Calculations on Sn on Hf's site in monoclinic HfO2 (space group P21/c) (net spin 0 μB at charge 0 and 1 μB at charge -1) with DFT-r2SCAN (remark: one charge is never the lowest (negative U); such energies were too low in their lab check) yield a vertical absorption energy for exciting an electron from the defect at charge -1 to the conduction band of 1.79 eV.